Simulation summary

formula  system  method  remark  surface energy σ (mean of both faces, relative to the crystal and free NH3 and H2O at 0 K) [J/m^2]  E − E<sub>ref</sub> (ref.: bulk monoclinic P21/c with isolated NH<sub>3</sub> and H<sub>2</sub>O at 0 K) [meV per cation]  total energy of the corresponding bulk phase relative to the bulk m-phase (P21/c) [meV per cation]  ΔE per O → NH substitution vs. the bare slab (NH<sub>3</sub> in, H<sub>2</sub>O out, negative if favorable) [eV]
vacuum-separated HfO<sub>2</sub> (010) slab containing 6 cation planes and constructed from the non-centrosymmetric orthorhombic structure (space group Pca2_1)  polar axis along c, 2 O replaced by NH on each surface per 26 Å² cell  r2SCAN+rVV10  not checked against measurements  3.48  997.4  44.8  0.944